## pair of neutral Be and Cd atoms in vacuum, lowest electronic state found, head-on collision, by centre-of-mass energy
scalar-relativistic CCSD(T) results
remark: not checked against measurements; less sure, as one determinant describes the pair poorly
minimum interatomic separation R_min in a collision at 1 eV: 2.089 Å
minimum interatomic separation R_min in a collision at 100 eV: 0.792 Å

## gaseous NbF3, 10 Pa in 100 Pa of N2
unimolecular rate theory on CCSD(T)//PBE0-D3(BJ) results
remark: the same calculation in ωB97M-V missed its lab check on main-group rates; a ground state's spin is unsure
upper-limit log10 k_tot (k_tot in s⁻¹), single-step unimolecular dissociation, all channels, 100 °C: -61.3
upper-limit log10 k_tot (k_tot in s⁻¹), single-step unimolecular dissociation, all channels, 200 °C: -45.6
upper-limit log10 k_tot (k_tot in s⁻¹), single-step unimolecular dissociation, all channels, 300 °C: -35.4
upper-limit log10 k_tot (k_tot in s⁻¹), single-step unimolecular dissociation, all channels, 400 °C: -28.3

## rutile SnO2, Fe replacing Sn (Fe(Sn)), charge 0, spin 2, about D2h symmetry, nucleus: O with 3 Sn at 2.05 to 2.07 Å, 3.79 Å from the atom with the most spin, mean of 4 alike
r²SCAN on HSE06 geometries results
remark: in a test radical the isotropic part was over 25% off the all-electron value
Fermi contact hyperfine coupling a_iso of ¹⁷O: -0.97 MHz
electron–nuclear dipolar coupling constant T for ¹⁷O (A∥ = A_iso + 2T): -0.34 MHz

## Si, Cl interstitial defect (Cl(i)), in its lowest form at each charge
DD-r²SCAN results
lowest principal value of the force dipole tensor at defect charge q = 0 (positive when it dilates the crystal): 5.1 eV
intermediate eigenvalue of the elastic dipole tensor in charge state 0 (positive for lattice expansion): 6.9 eV
elastic dipole tensor, max. principal value (q = 0, > 0 for expansion): 22.7 eV